MACE-MPA-0 (machine-learned potential) predicts that the (010) surface of Ca2ZrO4 (space group Pbam) (19.6 Å film) has a surface energy per unit area of 1.09 J/m2.
r²SCAN+rVV10 predicts that Pb₃SSeTe(100) surface (space group #12) (film thickness 13.0 Å) has an ionization potential (IP) of 4.53 eV.
rev-vdW-DF2 gives the point defect Sn_Si in HP3-silicon(IV) sulfide (1 out of 16) (remark: doubtful: it includes the strain energy of another functional's geometry) an energy of substitution of 1.26 eV.
DFT (r2SCAN) gives PdZr₂Ge₂ (space group #12) a lattice parameter along the a axis of 10.39 Å, a b lattice parameter of 4.028 Å and a c lattice constant of 9.700 Å.